Calculations on LaNi₄Ga (space group Cmmm) with DFT-r2SCAN (remark: metallic, and in good metals electrons carry most of the heat) yield an electronic thermal conductivity from the Wiedemann–Franz law at 300 K of 38 W/(m·K), a B/G ratio of 2.36, a longitudinal wave velocity of 5.08 km s⁻¹, a shear wave velocity of 2.64 km s⁻¹, a mean sound velocity v_m of 2.96 km s⁻¹, a T_Debye of 360 K and an amorphous limit of the lattice thermal conductivity of 0.97 W/(m·K).
Calculations on RbY₃F₁₀ (space group Fm3̄m) with DFT-r2SCAN yield a second-order elastic constant C11 of 154 GPa, a second-order elastic constant C12 of 66.7 GPa and a second-order elastic constant C44 of 48.8 GPa.
Calculations on Fr₅AgO₂Se (space group P4/mmm) with r²SCAN+rVV10 shifted to the HSE06 gap yield a refractive index in the long-wavelength limit of 1.94, an ion-clamped dielectric constant of 3.77, a refractive index at 589 nm of 2.05, a birefringence in the long-wavelength limit of 0.051, a Δn at 589 nm of 0.069 and a direct absorption onset at α = 1 μm⁻¹ of 2.83 eV.
Calculations on Y₈GaAs₃Se₄ (space group R3̄m) with DFT-r2SCAN yield an interband imaginary permittivity ε″ at 3 eV of 7.7 and an interband imaginary permittivity ε″ at 5 eV of 7.6.
With DFT-r2SCAN, we obtain for Zr3Pt2CuAl3 (space group P-62m) a N(E_F) including spin-orbit coupling of 0.51 per eV per atom and a cohesive energy E_c including the spin-orbit interaction of 5.53 eV/atom.
With DFT-r2SCAN, we obtain for La₂MgPt₃Ge₄ (space group P4̄m2) a plasma frequency ω_p of 4.47 eV, a v_F,rms of 6.24 ×10⁵ m/s, an electrical resistivity times electron MFP of 16.3 ×10⁻¹⁶ Ω m², a lowest free-carrier plasma energy of 2.81 eV, a maximum plasma frequency of 5.10 eV and a ρλ product along the best axis of 12.8 ×10⁻¹⁶ Ω m².
With r²SCAN+rVV10, we obtain for CsZnPuTe3 (space group Cmcm) an absolute value of the spin moment μ_S at the Pu site (SOC included) of 4.80 μ_B and a total spin mag. moment incl. SO coupling of 4.87 μB per formula unit.
Calculations on ScZr3Co4 (space group Pmmm) with DFT-r2SCAN yield a second-order elastic constant C44 of 76.6 GPa, a second-order elastic constant C55 of 67.8 GPa and a second-order elastic constant C66 of 67.5 GPa.